DFT results

With r²SCAN, we obtain for AgBOF2 in P21/c a formation energy of -2.19 eV per atom. With r²SCAN, we obtain for FeCoPt6 in P4/mmm a formation energy of -0.22 eV per atom. With r²SCAN, we obtain for SrHfF6 in Fm-3m a formation energy of -4.13 eV per atom. Calculations on Ru2FeGa in P4/mmm with r²SCAN yield a formation energy of -0.19 eV per atom. With r²SCAN, we obtain for CuInAl4S8 in R3m a formation energy of -1.06 eV per atom. With r²SCAN, we obtain for Sc2CuN in Cmcm a formation energy of -1.13 eV per atom. Calculations on double perovskite Ca2CrTaO6 with r2SCAN+U yield a formation energy of -3.20 eV per atom. Calculations on La2RhAg in R-3m with r²SCAN yield a formation energy of -0.50 eV per atom. With r2SCAN+rVV10, we obtain for Y2MnSe4 in Fd-3m a formation energy of -1.81 eV per atom. Calculations on TlNiPuCl6 in P-31c with r2SCAN+U yield a formation energy of -1.67 eV per atom. With r2SCAN+rVV10, we obtain for LaCeH2I4 in P-6m2 a formation energy of -1.46 eV per atom. Calculations on RbKCo2Br6 in C2/c with r2SCAN+U+rVV10 yield a formation energy of -1.17 eV per atom.